According to DD-RSH-CAM, a Li substitutional on Hf in ordered Hf0.5Zr0.5O2 in P21 (chemically ordered alloy) has a Li–O nearest-neighbour bond length for charge -3 of 2.02 Å and an off-center displacement of Li (charge state -3) of 0.34 Å.
At the DFT-r2SCAN level, a Li substitutional on Ba in rhombohedral BaTiO3 shows a Li–O nearest-neighbour bond length for charge +3 of 1.98 Å, an off-center displacement of Li (charge state +3) of 0.60 Å, a Li–O nearest-neighbour bond length for charge +2 of 2.05 Å and an off-center displacement of Li (charge state +2) of 0.86 Å.